First-principles data

When the monoanion [Cu(C8H4O4)(H2O)2]⁻ in water solution (T-shaped, singlet, ligand bound by 1 carboxyl O; ligand, in any protonation state: phthalate) is calculated with ωB97M-V/SMD//B3LYP-D4 with no outer waters, the WBI(Cu–O_carboxyl) is 0.23, the lowest Cu–O(H2O) WBI is 0.06 and the max Wiberg BO for Cu–aqua bonds is 0.17.